DFT-PBE gives monoclinic HfZr4Ti3Si8 (space group Pm) (biaxial ε_∥ = -1.5%, (001) plane) a lattice constant a of 6.730 Å, a lattice constant b of 3.685 Å, a lattice constant c of 10.51 Å, a density of 5.811 g/cm³, a mean distance to the nearest neighbour of 2.536 Å and a shortest distance from Ti to its first shell of neighbours of 2.569 Å.